Calculated properties

Within ωB97X-D3(BJ), the metathesis reaction BCl3 + AlI3 → BCl2I + AlClI2 in the gas phase is found to have an internuclear separation of the reacting B–Cl bond in the first reactant of 1.74 Å, a Mayer's bond order for the reacting boron-chlorine bond in the first-listed reactant of 1.33, a Hirshfeld charge q_B in reactant 1 of 0.16 e, a bond distance d(Al–I) (reactant 2, reacting bond) of 2.43 Å, an Al–I Mayer bond order in the second reactant (reacting bond) of 1.29 and a Hirshfeld partial charge on the Al atom of the second reactant of 0.35 e.
Within HSE06, selenium-site nitrogen (NSe) in 2H-MoSe2 (P63/mmc) (remark: may be too deep; not checked against measurements) is found to have a charge-state transition level (0/−) referenced to the VBM of 0.47 eV and a charge-state transition level (0/−) under the CBM of 0.94 eV.
gaseous SiH2Ph (name: dihydrido(phenyl)silicon) was studied in ωB97M-V//ωB97X-D3(BJ), where its proportion of Si 3p character in the extra electron's orbital in the optimised anion structure equals 66 %, its proportion of Si 3s character in the extra electron's orbital in the optimised anion structure equals 17 %, its proportion of C 2p character in the extra electron's orbital in the optimised anion structure equals 11 %, its proportion of H 1s character in the extra electron's orbital in the optimised anion structure equals 5 % and its RMS orbital radius of the additional electron in the relaxed negative ion equals 2.0 Å.
Within ωB97M-V/SMD//B3LYP-D4, the aqueous cleavage of the Si-O bond of Si(OSiH3)(OH)2-OSiH3 (a cluster model of SiO2) by acid hydrolysis with H3O⁺ (3 further explicit waters, etchant at 1 mol/L, a second alternative to the lowest path found, associative path) (remark: this method missed its lab check; probably too high, as the hydronium must stay beside the bond) is found to have a free energy of activation ΔG_act (25 °C, max. rise from reactants or any prior minimum) of 96.3 kJ mol⁻¹.